{"compound": "orthorhombic CrFe2", "space_group": "Fmmm, No. 69", "system": "+1% (001) biaxial strain, out-of-plane dimension fixed", "method": "GGA-PBEsol", "density of states N(E) averaged over approximately EF ± 0.4 eV [states/eV per atom]": 0.988, "highest spin moment of any atom [μ_B]": 2.027, "strain energy [meV atom⁻¹]": 3.760, "mean in-plane stress σ∥ (positive = tensile) [GPa]": 5.480}